DFT results

According to ωB97M-V/SMD//B3LYP-D4 with no outer waters, [SbF5]2- (solvent: water) (distorted square pyramidal, singlet) has a lowest Wiberg bond order from Sb to F of 0.38 and a highest Wiberg bond order from Sb to F of 0.49. At the ωB97M-V/SMD//B3LYP-D4 with no outer waters level, aqueous [SbF3(OH)]⁻ (seesaw, singlet) shows a lowest Wiberg bond order from Sb to F of 0.40, a highest Wiberg bond order from Sb to F of 0.51 and a Wiberg bond order from Sb to hydroxide of 0.70.